Crystal & System & Theory & Remark & C_Q(¹¹⁵In) [MHz] \\
\hline
a-InZnO (In:Zn = 5:1) & In atom (bonded to 4 O at 2.03 to 2.11 Å), pristine, quenched model 6 & r2SCAN with semicore states & such values missed their lab check, which had only other elements; a learned potential made the glass & 225 \\